Crystal  Space group  Case  Functional  Remark  Surface energy per unit area [J/m2]
Ca4PbTe5  I4/mmm  (001) surface, 15.8 Å film  GGA-PBEsol  -  0.36
AlSiP3  Pnma  (100) surface, 8.8 Å film  SCAN  doubtful: it includes the strain energy of another functional's geometry  0.81
CdBaO<sub>2</sub> (001) surface  Pnma  6.0 Å thick layer  HSE  -  0.72
InAgGeO<sub>4</sub> (100) surface  I-4  10.8 Å thick layer  SevenNet-l3i5 (machine-learned potential)  -  0.65
Sc<sub>3</sub>AsTe<sub>2</sub> (010) surface  C2/c  18.0 Å thick layer  optB88-vdW  doubtful: it includes the strain energy of another functional's geometry  1.25
Ga<sub>5</sub>Mn<sub>2</sub> (100) surface  P4/mbm  8.7 Å thick layer  r²SCAN  doubtful: it includes the strain energy of another functional's geometry  1.09
RuSeTe (001) surface  P2<sub>1</sub>3  6.2 Å thick layer  HISS  doubtful: it includes the strain energy of another functional's geometry  0.99
Cu<sub>3</sub>Ni<sub>2</sub>Mg (0001) surface  R-3m  6.3 Å thick layer  r2SCAN+rVV10  -  1.48
ordered AgTe<sub>0.5</sub>S<sub>1.5</sub> (010) surface  Cc  5.7 Å thick layer  HISS+SOC  doubtful: it includes the strain energy of another functional's geometry  0.19
Ag<sub>8</sub>Pt (001) surface  I4/mmm  8.0 Å thick layer  HSE  doubtful: it includes the strain energy of another functional's geometry  0.95
Ti<sub>2</sub>Hf<sub>2</sub>C<sub>3</sub>N (11-20) surface  R-3m  4.7 Å thick layer  HSE  doubtful: it includes the strain energy of another functional's geometry  3.73
HfBe<sub>2</sub> (11-20) surface  P6/mmm  11.3 Å thick layer  MACE-MPA-0 (machine-learned potential)  -  2.11